HSEsol run on monoclinic WNb2TiC2 (Pm), neutral Ti self-interstitial (Ti_{i}), supercell size: 24 atoms finished: DOS near E_F (about ±0.4 eV) = 0.336 states/eV per atom
DFT (PBEsol) run on PtNiCu2Al6 (Cm) finished: volume per atom = 14.7 Å^3/atom
vdW-DF-cx run on InTaO4 (C2/m), (001) surface, 6.6 Å film finished: conduction band minimum below the vacuum level = 5.99 eV
SevenNet-l3i5 (machine-learned potential) run on hexagonal Ir3Ca5S9O3 (P-62m) finished: volume per atom = 20.2 Å^3/atom
DFT (PBEsol) run on ramsdellite TiO2, Se at the Ti position (Se_{Ti}), 1/8 substitution finished: theoretical width of the largest electronic gap close to E_F = 1.933 eV, theoretical energy separation between the highest filled and lowest empty states = 1.933 eV; vs experiment: TiO2 (TiO2(B)): band gap 3.0 eV (n-type)
HSE06 hybrid DFT run on tetragonal Cu2BaP2 (P4/nmm), (100) surface plane, slab thickness = 4.2 Å finished: theoretical E_g = 0.00 eV
r²SCAN+SOC run on trigonal Pt3ZrMg2 (P-3m1), neutral Zr on the Pt site (Zr_{Pt}) (next to 4 Mg and 4 Zr), supercell size: 36 atoms finished: DOS near E_F (about ±0.4 eV) = 0.550 states/eV per atom
HSE06 hybrid DFT run on orthorhombic Al2In2P3As (Fmm2) finished: theoretical width of the largest electronic gap close to E_F = 2.023 eV, theoretical energy separation between the highest filled and lowest empty states = 2.023 eV
AM05 run on YIn3Ir4O14 (R-3m) (remark: doubtful: it includes the strain energy of another functional's geometry) finished: energy of mixing ΔE_mix (reference states: Y2Ir2O7 and In2Ir2O7, both in space group Fd-3m) = -2.626 meV per atom
SevenNet-0 (machine-learned potential) run on trigonal VMo3Se3Te5 (P3m1), neutral vanadium on the Mo site (site 2 of 3), 36-site supercell, all Δμ = 0 relative to the elemental phases (remark: doubtful: it includes the strain energy of another functional's geometry) finished: energy of formation = 0.03 eV
DFT (PBEsol) run on tetragonal Ni8Ti (I4/mmm), (101) surface plane, slab thickness = 12.7 Å finished: specific surface energy = 2.80 J m-2
rigid-ion Morse (force field) run on monoclinic Al2O3 (P21/c), (001) surface plane, slab thickness = 7.5 Å finished: specific surface energy = 2.12 J m-2; vs experiment: Al2O3 (phase not stated): mean surface energy 0.905 J/m² (polycrystal)